orthorhombic As1 Se1 Y1 (Pnma, no. 62), neutral Se vacancy, Se-rich | r2SCAN meta-GGA | formation energy before geometry optimization: 4.45 eV | ΔM_tot: 0.0 μ_B
Ni4Ge3Si (P21/m), neutral Ni vacancy, site 2e at 0.99 0.25 0.6, Ni-rich | r2SCAN meta-GGA | formation energy before geometry optimization: 1.57 eV | ΔM_tot: 0.0 μ_B
CrB-type VB (Cmcm, no. 63), neutral B vacancy, B-rich | r2SCAN meta-GGA | formation energy before geometry optimization: 3.38 eV | ΔM_tot: 0.0 μ_B
tetragonal Al3 La1 Pd1 (I4mm, no. 107), neutral Al vacancy, under Al-rich growth conditions, 2a site at x = 0, y = 0, z = 0.59 | r2SCAN meta-GGA | formation energy before geometry optimization: 2.18 eV | ΔM_tot: 0.0 μ_B
cubic Bi1 Rh1 Se1 (P2_13, no. 198), neutral Se vacancy, Se-rich | r2SCAN meta-GGA | formation energy before geometry optimization: 3.39 eV | ΔM_tot: 0.0 μ_B
cubic Ga3 Ru1 Y1 (Pm-3m, no. 221), neutral Y vacancy, Y-rich | r2SCAN meta-GGA | formation energy before geometry optimization: 4.07 eV | ΔM_tot: 0.0 μ_B
monoclinic As3 Cd2 Sb1 Sn2 (C2, no. 5), neutral Sb vacancy, Sb-rich | r2SCAN+rVV10 | formation energy before geometry optimization: 2.33 eV
orthorhombic Ge1 Ni2 (Pnma, no. 62), neutral Ge vacancy, Ge-rich | r2SCAN meta-GGA | formation energy before geometry optimization: 1.99 eV | ΔM_tot: 0.0 μ_B